Calculated properties

LaAg₃In₂ in No. 65 was studied in r²SCAN, where its mean Bader effective charge Q_B of La equals 1.52 e, its mean Bader effective charge Q_B of Ag equals -0.46 e and its mean Bader effective charge Q_B of In equals -0.07 e.

pentlandite-type Co₈RhS₈ was studied in r²SCAN, where its mean Bader effective charge Q_B of Co equals 0.52 e, its mean Bader effective charge Q_B of Rh equals 0.49 e and its mean Bader effective charge Q_B of S equals -0.58 e.

Sr₅Pd₂Ag₂ in No. 64 was studied in r²SCAN, where its mean Bader effective charge Q_B of Sr equals 1.26 e, its mean Bader effective charge Q_B of Pd equals -1.70 e and its mean Bader effective charge Q_B of Ag equals -1.46 e.

NiSbO₄ in No. 109 was studied in r²SCAN+U, where its mean Bader effective charge Q_B of Ni equals 1.51 e, its mean Bader effective charge Q_B of Sb equals 3.10 e and its mean Bader effective charge Q_B of O equals -1.15 e.

Within r²SCAN, Bi₄B₆O₁₅ in No. 15 is found to have a mean Bader effective charge Q_B of Bi of 2.05 e, a mean Bader effective charge Q_B of B of 2.43 e and a mean Bader effective charge Q_B of O of -1.52 e.

YAgAu₄ in No. 216 was studied in r²SCAN, where its mean Bader effective charge Q_B of Y equals 1.87 e, its mean Bader effective charge Q_B of Ag equals -0.03 e and its mean Bader effective charge Q_B of Au equals -0.46 e.

Within r²SCAN+rVV10, Rb₂SrTlSb₂ in No. 26 is found to have a mean Bader effective charge Q_B of Rb of 0.70 e, a mean Bader effective charge Q_B of Sr of 1.41 e, a mean Bader effective charge Q_B of Tl of -0.09 e and a mean Bader effective charge Q_B of Sb of -1.36 e.

Ba3Pt4In2Ga2 in P-3m1 was studied in r²SCAN, where its mean Bader effective charge Q_B of Ba equals 1.28 e, its mean Bader effective charge Q_B of Pt equals -1.36 e, its mean Bader effective charge Q_B of In equals 0.65 e and its mean Bader effective charge Q_B of Ga equals 0.14 e.

Sr₂NiZn₃Ga₄ in No. 115 was studied in r²SCAN, where its mean Bader effective charge Q_B of Sr equals 1.37 e, its mean Bader effective charge Q_B of Ni equals -0.48 e, its mean Bader effective charge Q_B of Zn equals -0.30 e and its mean Bader effective charge Q_B of Ga equals -0.33 e.

Ti₃Rh in No. 223 was studied in r²SCAN, where its mean Bader effective charge Q_B of Ti equals 0.83 e and its mean Bader effective charge Q_B of Rh equals -2.50 e.

Within r²SCAN, LaYCo₂ in No. 26 is found to have a mean Bader effective charge Q_B of La of 1.16 e, a mean Bader effective charge Q_B of Y of 1.43 e and a mean Bader effective charge Q_B of Co of -1.29 e.

Ni₅ZnAl₄ in No. 123 was studied in r²SCAN, where its mean Bader effective charge Q_B of Ni equals -1.56 e, its mean Bader effective charge Q_B of Zn equals 0.20 e and its mean Bader effective charge Q_B of Al equals 1.90 e.